The reaction Al* + 3 F* + H2O(g) → AlF2(OH)(g) + HF(g) at the added Al atom (originally bonded to 5 F) on alpha-AlF3 (01-12) slab with one surplus AlF3 formula unit on the surface (lateral cell area of 1.92 nm²) was studied in rev-vdW-DF2//r²SCAN+rVV10 (remark: r2SCAN+rVV10 missed its lab check on which materials etch), where its net reaction energy per atom removed equals 3.29 eV.